compound & system & method & remark & energy change on moving the solute from a substitutional site in bulk WSi$_{2}$ to the most stable segregation site [eV] \\
\hline
C11b WSi$_{2}$ with Co substituted on W sites at the (114)[1-10] symmetric tilt grain boundary & 1 solute atom per 0.82 nm² & r2SCAN & not checked against measurements & -1.81 \\